Computed values

crystal	symmetry	method	formation energy [eV atom⁻¹]
V2RhS4Se2	P3m1	rev-vdW-DF2	-0.71